Simulation summary

Compound, Symmetry, System, Functional, Remark, Result
indium antimonide, "Cmcm, no. 63", +2.4% isotropic strain within the (010) plane, DFT-PBEsol, doubtful: it relaxed to a cell whose proportions differ from the given one's by over 8%, "N(E) within ~0.4 eV of EF 0.397 states/eV per atom; elastic strain energy 9.602 meV/atom; average in-plane normal stress (+ tensile, − compressive) 1.980 GPa"
AgPt2Sc, "P4/mmm, no. 123", -, DFT-r2SCAN, -, N(E) within ~0.4 eV of EF 0.181 states/eV per atom
TiNbNi8Ga2, P-1, -, r2SCAN+rVV10, "doubtful: the average over energy may be far from the value at the Fermi level itself, and can even change the other way", N(E) within ~0.4 eV of EF 0.641 states/eV per atom
Au6In3Nb2Ta, "Cmmm, no. 65", -, DFT (LDA), -, N(E) within ~0.4 eV of EF 0.472 states/eV per atom
PdPtSr4, "P-1, no. 2", -, GAM, -, N(E) within ~0.4 eV of EF 0.539 states/eV per atom
CrMo3Zr2, "R-3m, no. 166", -, HSEsol+SOC, -, N(E) within ~0.4 eV of EF 0.471 states/eV per atom
Mg6NiPd4Pt, "I4/mmm, no. 139", "uniaxial ε_[001] = +1.6%, ε⊥ = 0", DFT-PBEsol, -, N(E) within ~0.4 eV of EF 0.299 states/eV per atom; elastic strain energy 1.652 meV/atom; σ_uniaxial (tensile > 0) 2.145 GPa
AsSbTa, "P1, no. 1", -, SOGGA, -, N(E) within ~0.4 eV of EF 0.164 states/eV per atom